## CuMnO2 (space group P-1, No. 2)
PBEsol results
remark: doubtful
hole mass (harmonic mean over directions): 2.398 m_e

## Si2GeO6 (space group C222, No. 21), (010) biaxial strain, ε = +2%
PBEsol results
remark: doubtful
hole mass (harmonic mean over directions): 2.881 m_e

## ordered Sn0.5Si0.5O2 (space group C2, No. 5), (100) biaxial strain, ε = -1.5%
PBE results
hole mass (harmonic mean over directions): 2.144 m_e
energy relative to the unstrained cell: 1.755 meV/atom
mean in-plane stress, positive in tension: -0.784 GPa

## CdSnO2 (space group P4/nmm, No. 129)
r²SCAN+rVV10 results
hole mass (harmonic mean over directions): 0.622 m_e

## Li16Ta2N8O (space group R-3, No. 148)
PW91 results
hole mass (harmonic mean over directions): 2.865 m_e

## CdZnTe2 (space group P3m1)
r2SCAN results
hole mass (harmonic mean over directions): 0.261 m_e

## HfGe2Si3N8 (space group C2, No. 5), (001) biaxial strain, ε = -1%
r2SCAN results
remark: doubtful
hole mass (harmonic mean over directions): 1.511 m_e

## ordered Cs0.5Rb0.5GeBr3 (space group P4/mmm, No. 123)
PBE results
hole mass (harmonic mean over directions): 0.076 m_e

## GaS (space group R3m, No. 160), ε_[0001] = +3.6%, uniaxial
PBE+D3(BJ) results
hole mass (harmonic mean over directions): 0.497 m_e
energy relative to the unstrained cell: 2.129 meV/atom
uniaxial stress, positive in tension: 0.986 GPa

## ordered W0.5Mo0.5S0.75Se1.25 (space group P3m1, No. 156), -3% biaxial strain in (0001), no Poisson relaxation
LDA results
hole mass (harmonic mean over directions): 1.163 m_e

## KBiHf2O6 (space group Amm2, No. 38)
mBJ results
hole mass (harmonic mean over directions): 2.101 m_e

## Cs2CdSe2O6 (space group R-3m)
r2SCAN results
remark: doubtful
hole mass (harmonic mean over directions): 6.453 m_e

## Ba2ScNbO6 (space group Pmm2, No. 25)
r2SCAN results
hole mass (harmonic mean over directions): 1.684 m_e

## InBN2 (space group R3m, No. 160), pressure: 10 GPa
AM05 results
hole mass (harmonic mean over directions): 0.384 m_e

## K4AgAuBi2 (space group C2/m), +0.5% biaxial strain in the (100) plane
PBE results
hole mass (harmonic mean over directions): 1.142 m_e
energy relative to the unstrained cell: 0.079 meV/atom
mean in-plane stress, positive in tension: 0.110 GPa

## K3BiSbCl9 (space group P3m1, No. 156)
PBE results
hole mass (harmonic mean over directions): 0.994 m_e

## ordered Sc0.8Al0.2N (space group R-3m, No. 166)
r2SCAN results
hole mass (harmonic mean over directions): 0.403 m_e

## m-HfO2
PBEsol results
remark: doubtful
hole mass (harmonic mean over directions): 2.569 m_e

## Pb2SiSe4 (space group P21/c, No. 14), (001) biaxial strain, ε = -0.75%
PBEsol results
hole mass (harmonic mean over directions): 0.455 m_e
energy relative to the unstrained cell: 0.284 meV/atom
mean in-plane stress, positive in tension: -0.188 GPa

## In2Al2S5O (space group C2, No. 5), ε_[100] = +1%, uniaxial
r2SCAN results
hole mass (harmonic mean over directions): 0.666 m_e
energy relative to the unstrained cell: 0.562 meV/atom
uniaxial stress, positive in tension: 0.994 GPa

## SrAl2HfO6 (space group I-42m)
r2SCAN results
hole mass (harmonic mean over directions): 1.006 m_e

## PbSnO2 (space group P4mm, No. 99), ε_[110] = +1%, uniaxial
rev-vdW-DF2 results
remark: doubtful
hole mass (harmonic mean over directions): 1.838 m_e

## ordered Ge0.75Si0.25O2 (space group C2, No. 5), (001) biaxial strain, ε = -1%
LDA results
hole mass (harmonic mean over directions): 2.361 m_e
energy relative to the unstrained cell: 0.653 meV/atom
mean in-plane stress, positive in tension: -0.423 GPa

## ordered Sc0.25Al0.75N (space group Pm-3m, No. 221)
WC results
hole mass (harmonic mean over directions): 0.420 m_e

## ScNbO4 (space group P-4m2, No. 115)
r2SCAN results
hole mass (harmonic mean over directions): 1.390 m_e

## Si2CO6 (space group C2, No. 5), +2.4% axial strain along [010] at fixed cross-section
PBE+D3 results
hole mass (harmonic mean over directions): 2.679 m_e

## ordered Ba0.5Ca0.5SnO3 (space group P4/mmm, No. 123)
r2SCAN results
remark: doubtful
hole mass (harmonic mean over directions): 1.716 m_e

## W2MoO9 (space group Cmmm, No. 65), ε_[001] = -0.75%, uniaxial
BLYP results
remark: doubtful: the gap is so narrow that the bands may be inverted
hole mass (harmonic mean over directions): 1.817 m_e

## HfZrO4 (space group Pmmn), -2% biaxial strain in the (001) plane
PBEsol results
hole mass (harmonic mean over directions): 1.137 m_e
energy relative to the unstrained cell: 17.34 meV/atom
mean in-plane stress, positive in tension: -12.63 GPa

## P2S5 (space group Fdd2, No. 43)
PBE results
remark: doubtful
hole mass (harmonic mean over directions): 1.448 m_e

## ordered Ga1.5Al0.5O3 (space group R32, No. 155)
PBEsol results
remark: doubtful
hole mass (harmonic mean over directions): 1.462 m_e

## ordered CuIn0.5Ga0.5O2 (space group P-3m1, No. 164), (10-10) biaxial strain, ε = -2%
PBE results
remark: doubtful
hole mass (harmonic mean over directions): 2.598 m_e